Calculated properties

| crystal | space group | case | functional | remark | result | experiment |
|---|---|---|---|---|---|---|
| fluorine ingress at the (110) face of copper | - | 1.8 F per nm², inward diffusion, most stable site on the surface to most stable site at 2.15–4.3 Å depth | BEEF-vdW + harmonic transition-state theory on rescaled rev-vdW-DF2 geometries and vibrations | not checked against measurements; has an imaginary mode, so a lower structure may lie near; a whole plane shifted sideways, so it may depend on the slab's size; the saddle leads to a state with a displaced host atom | log10 of the rate coefficient in 1/s at 200 °C -19.6; log10 of the rate coefficient in 1/s at 300 °C -14.0; log10 of the rate coefficient in 1/s at 400 °C -10.1 | - |
| hydrogen-terminated Si0.5Ge0.5 (100)-(2×1) with singly capped dimer atoms, modified by adding 3.3 × 10¹⁴ cm⁻² of HCl | - | recoil ejection of H from the surface, primary knock-on atom H, 2.10 Å deeper than the outermost atom, 1 H–Ge bond to the slab, directed along the normal toward vacuum, 1.22 nm² cell, 0 K | r2SCAN molecular dynamics | not checked against measurements | outward kinetic energy of the emitted hydrogen atom far from the surface, estimated for a recoil of 3.337 eV 0.09 eV; outward kinetic energy of the emitted hydrogen atom far from the surface, estimated for a recoil of 4.753 eV 1.53 eV | - |
| CdSe (cadmium selenide) | P6_3mc | Mg_Cd at the (0001) I2 stacking fault, q = 0 | r2SCAN (VASP) | not checked against measurements; no larger than its uncertainty | change in the fault energy per 1% of sites (of the Cd sites, estimated for a dilute random solution) 0.1 mJ/m² | - |
| gas-phase dissociation AlMe2(hmds) → AlMe(hmds) + CH3 | - | hmds: bis(trimethylsilyl)amido | ωB97M-V//ωB97X-D3(BJ) | not checked against measurements | D_0 3.71 eV | - |
| Zn_Al defect near the interface between amorphous Al2O3 and the amorphous InGa3Zn2O8 beneath it | - | 2.0 Å deep in the a-Al2O3 layer measured from interface 2, bonded to 4 O | r²SCAN | one site in one model; involves a charge at which the stack's own anions bond to each other; not converged with the cell's size; the same calculation in HSE06 missed its lab check | effective electron correlation energy, U_eff, of the defect in charge state 0 0.26 eV | - |
| clean Al(111) + 1.2 F/nm² | - | recoil ejection of AlF from the surface, single 2.57 eV recoil event, entire AlF fragment knocked perpendicularly away from the surface, initially held by 6 Al–Al bonds with its Al atom 1.69 Å lower than the highest atom, lateral cell area 0.83 nm², 0 K | r2SCAN molecular dynamics | - | AlF displacement along the outward normal at t = 16.17 fs 0.53 Å; AlF displacement along the outward normal at t = 33.45 fs 1.06 Å; AlF displacement along the outward normal at t = 52.62 fs 1.56 Å; AlF displacement along the outward normal at t = 75.51 fs 2.03 Å; AlF displacement along the outward normal at t = 108.2 fs 2.51 Å; AlF displacement along the outward normal at t = 157.23 fs 3.00 Å | - |
| freestanding ZrO2 membrane with (001) faces and 6 cation layers, derived from the antipolar orthorhombic Pbca polymorph | - | La in the cation layer nearest the surface, 2 La-for-Zr substitution and 1 missing O per 53 Å² cell, nothing adsorbed, axes of the 10.1 × 5.3 × 5.1 Å cell | r2SCAN+rVV10 | not checked against measurements | average effective coordination number (ECN) of lanthanum atoms 4.8; mean La–ligand bond length 2.372 Å; average Bader effective charge of La 2.12 e; closest La···La contact distance 4.22 Å; distance from the O vacancy to the nearest La atom 2.32 Å; average change in bond vectors far from the dopants 0.03 Å | - |
| cubic boron arsenide | - | interstitial Ag atom, Δμ_i = 0 for all elements, relative to the elemental phases | HSE06 | a lower state may be missing; not checked against measurements | energy of defect formation with the Fermi level at the gap centre 6.40 eV; thermodynamically stable charge state at E_F = E_VBM + E_g/2 1 e; E_f(q = +1, E_F = E_VBM) 5.48 eV | - |
| bare CoSi2(111), ending in a Si-Co-Si trilayer | - | ordered monolayer of the amine C12H27N (R-NH2 → RNH2*, R = dodecyl), 2-molecule cell, 5.47 molecules/nm² | rev-vdW-DF2 | not checked against measurements | work function of the bare surface 5.31 eV | - |
| monoclinic HfO2(001) hydroxylated to 7.6 bridged OH groups/nm² | - | surface Hf atom (bonded to 6 O, and to F of the adsorbate; 1.0 Å below the adsorbate-free surface's top heavy atom; Hf-O 2.06 to 2.27 Å, Hf-adsorbate F 1.99 Å; one of 2 alike) beside reacted NF3 (split into NO (with O from the slab, on O) and 3 × F (on Hf)), adsorbed at an areal density of 0.95/nm² | PBEsol ΔSCF on r2SCAN+rVV10 geometries | its lab check passed, but had no case like this; other products may be lower; less sure for a transition metal in a compound | hafnium 4f7/2 core-electron binding energy shift (ΔCEBE) from the same level in the substrate 0.47 eV | - |
| the gas-phase protolysis Ti(CH3)Cl3 + HI → Ti(CH3)Cl2I + HCl | - | - | PBE0-D3(BJ)//ωB97X-D3(BJ) | the same calculation in ωB97M-V missed its lab check on transition metals' reaction enthalpies | 298 K reaction enthalpy 11.0 kJ/mol | - |
| wurtzite gallium(III) nitride | - | vacancy on the N sublattice paired with a Be atom occupying a Ga lattice site, spin-polarized, total moment 0 μB at charge state +2 and 1 μB at charge state +1 | DD-r2SCAN | one charge is never the lowest (negative U) | configuration coordinate displacement ΔQ for the +2/+1 transition 4.06 amu^½ Å; largest atomic displacement between the +2 and +1 charge states 0.27 Å | - |
| amorphous GaZnO_x (Ga/Zn = 1/2) | - | Ga atom (bonded to 4 O; 3.86 Å from the defect) at an O vacancy holding one H (charge +1; as H on metal; the missing O was bonded to 2 Ga and 1 Zn; nearest metals Ga at 2.1 Å, Zn at 2.3 Å, Ga at 2.4 Å, Ga at 3.0 Å and Zn at 3.2 Å) | LAK on r2SCAN geometries | such values missed their lab check; a learned potential made the glass; includes a lasting rearrangement of the glass | NQCC C_Q for Ga-71 22.1 MHz | - |
| S at the Σ13 symmetric tilt grain boundary of hcp Ru with boundary plane (31-40) and tilt axis [0001] | - | most stable solute configuration, Γ = 1/0.83 atoms/nm² | r²SCAN | - | closest S-Ru separation at the solute atom 2.35 Å; net atomic charge of the S solute (Bader) -0.65 e; V_Vor(S solute) 13.1 Å3 | - |
| the gas-phase protolysis SiHF3 + H2 → SiH2F2 + HF | - | - | PBE0-D3(BJ)//ωB97X-D3(BJ) | the same calculation in ωB97M-V missed its lab check on activation energies | ΔH‡(298 K) relative to separated reactants on the singlet surface 240.5 kJ/mol | - |
| aqueous Y-O scission with HF as the etching species (YCl2(H2O)-OY(OH)2(H2O) cluster for Y2O3) | - | 3 extra explicit H2O, [etchant] = 1 M, incoming ligand coordinates to the metal first | LC-ωPBE-D3(BJ)/SMD//B3LYP-D4 | this method missed its lab check; includes the metal's uptake of water; the metal may hold too few waters; forms with a further bridge, which can be much lower, were left out | G(intermediate) − G(separated reactants) at 25 °C (bond intact, new non-aqua ligand on the metal) -148.8 kJ/mol; relative free energy of TS2 at 25 °C (Y-O cleavage, separated reactants taken as zero) -99.0 kJ/mol; ΔG of the product complex vs. separated reactants (25 °C) -114.8 kJ/mol | - |
| neutral complex [CrO2(C6H7O7)(OH)] in water | - | tetrahedral, singlet, ligand bound by 1 alcohol O, protonated at carboxyl O ×3; ligand, in any protonation state: citrate | ωB97M-V/SMD//B3LYP-D4 with no outer waters | - | Wiberg bond index between Cr and the ligand alcohol O 0.80; lowest chromium–oxido Wiberg bond order 1.79; highest WBI among the Cr–oxo bonds 1.81; WBI(Cr–OH) 0.88 | - |
| Pca2_1 Hf0.5Zr0.5O2 (101) slab in vacuum (8 cation layers) | - | polar c axis, alternating Hf and Zr planes, 3 O adsorbed as peroxide on each surface per 37 Å² cell | r2SCAN+rVV10 | not checked against measurements | effective coordination number in cation layer 7, counted from the positively polarized surface 6.5; effective coordination number in cation layer 8, counted from the positively polarized surface 6.9 | - |
| 4H-silicon carbide | P6_3mc | C self-interstitial paired with a vanadium atom occupying a Si lattice site, 4H polytype, charge state +3, point group Cs | r²SCAN | - | mean separation of the defect's carbon atom from 2 neighbouring carbon atoms 1.411 Å; net integrated spin magnetization 0 μ_B | - |
| amorphous InGaZnO4 with 6.9 OH per nm² | - | band of the Si-O stretch of O bonded to Ga and Si (mixed with the Ga-O stretch of O bonded to Ga and Si; one mode per cell) at the reacting site after the step O-H* + SiH3(NiPr2) → O-SiH3* + HNiPr2, 1.2 nm² cell | r2SCAN+rVV10 | one small patch, and a learned potential made the glass; the product may have lower forms | average length of the stretching bonds 1.620 Å; bond-projected interatomic force constant in Cartesian coordinates 28.8 eV/Å²; proportion of the band due to the named motion 62 % | - |
| diffusion of the pair of substitutional P and a vacancy on Ni sites along the Σ5 (310)[001] symmetric tilt grain boundary in CsCl-type NiAl | - | - | PBEsol | not checked against measurements; a lower path may exist | migration barrier along [001] 1.24 eV | - |
| amorphous GaZnO_x (Ga/Zn = 1/5) | - | O atom (neighbours Zn at 1.93 Å (which has 4 O), Zn at 1.96 Å (4 O), Zn at 1.99 Å (5 O), Zn at 2.10 Å (5 O)), pristine structure from quench run 3, 1 eV line broadening, absolute energy scale set by the measured peak of ZnO | r2SCAN with half a core hole | such values missed their lab check; a learned potential made the glass | oxygen K-edge XAS onset (0.25 Mb cross-section threshold) 531.90 eV; center of gravity of the O K-edge absorption from 528 to 548 eV 539.00 eV; O K-edge NEXAFS peak position (1st of 3) 535.1 eV; absorption peak position E_peak at the O K edge (peak 2 of 3) 537.8 eV; energy position of peak 3 of 3 in the O K-edge absorption spectrum 546.4 eV | - |
| CoAl (cobalt aluminide) | Pm-3m | interstitial P atom, energetically most favorable site, P supplied by PH3 precursor, H2 given off | r2SCAN+rVV10 on rescaled r2SCAN geometries | not checked against measurements; run without spin, though r2SCAN would give the crystal moments; the small cell strains the interstitial, raising its energy | energy of solution ΔE_sol (ZPE not included) 6.23 eV; dissolution energy with r2SCAN zero-point correction 6.07 eV | - |
| the reaction CH3N* → CH3* + N* on Al/Cu-terminated θ-CuAl2(101) | - | - | r2SCAN+rVV10//rev-vdW-DF2 | not checked against measurements; the surface itself rearranges | ΔE of reaction with adsorbates at infinite separation -0.53 eV | - |
| pristine In0.5Ga0.5As(110) | - | O atom (bonded to H and C; donating an H bond to O) of intact adsorbed acetylacetone (enol), adsorbed at an areal density of 0.69/nm² | r2SCAN on r2SCAN+rVV10 geometries | the alloy is an ordered stand-in | Bader effective charge of oxygen in the ground state -1.23 e | - |
| wurtzite indium(III) nitride | - | As atom occupying a N lattice site, uncharged defects, concentration 1×10^20 cm^-3 | r2SCAN + T-matrix and Boltzmann transport | this method missed its lab check | mean defect-induced phonon scattering rate at 0.5 THz 0.021 ns⁻¹; mean defect-induced phonon scattering rate at 1 THz 0.65 ns⁻¹; mean defect-induced phonon scattering rate at 1.5 THz 11 ns⁻¹; mean defect-induced phonon scattering rate at 2 THz 140 ns⁻¹; mean defect-induced phonon scattering rate at 3 THz 55 ns⁻¹; mean defect-induced phonon scattering rate at 4 THz 47 ns⁻¹ | - |
| zinc-blende GaAs | F-43m | O on As's site, net spin 0 μB at charge +1 and 1 μB at charge 0 | HSE06 | one charge is never the lowest (negative U) | (0/+) defect level above the top of the valence band 1.04 eV; (0/+) defect level below the bottom of the conduction band 0.31 eV | GaAs (F-43m): defect level below the conduction band 0.82 eV (for O, donor, labelled EL2), defect level below the conduction band 0.83 eV (for O, deep donor) |
| zinc-blende indium(III) phosphide | F-43m | P on the In site paired with a Cd atom occupying an In lattice site, charge +1, Cs symmetry, local vibrational mode: the highest of 9 found about its light atoms | PBEsol at r2SCAN's lattice | further local modes may be missing | harmonic vibrational frequency (64-site supercell, single k-point) 385 cm⁻¹ | - |
| bilayer of WSSe (S-W-Se from the bottom) on WSSe (Se-W-S from the bottom) sliding from AbA BcB to AbA CaC stacking | - | 8 GPa out-of-plane compression, bottom-to-top site notation, anions capitalized | LDA | the same calculation in r2SCAN+rVV10 missed its lab check | shear domain-wall width w from the Frenkel-Kontorova (FK) model 2.02 nm | - |
| pristine TiN(100) | - | C atom (in C5H5; bonded to H and 2 C; C-C 1.39 to 1.43 Å; one of 2 alike) of reacted NiCp2 (split into C5H5Ni (on N) and C5H5 (on Ti)), adsorbed at an areal density of 0.86/nm² | r2SCAN on r2SCAN+rVV10 geometries | other products may be lower | Bader effective charge of carbon in the ground state -0.08 e; Bader charge on core-ionised C, counting the hole's positive charge -1.26 e; adsorbate Bader electron gain in the core-hole state (overstates charge transfer) 0.54 | - |
| Cu on Si's site near the interface of SiO2 on Si(001) | - | 3.6 Å into the Si from interface 1 | TASK | one site in one model | (0/-1) charge transition level above the Si VBM 0.09 eV | - |
| HfC (hafnium monocarbide) | Fm-3m | vacancy-mediated migration of Ru, occupying the Hf lattice site, associated with a missing Hf atom | RPBE on r2SCAN geometries | the same calculation in r2SCAN missed its lab check; a lower path may be missing | E_a for diffusion at constant c_v 3.16 eV | - |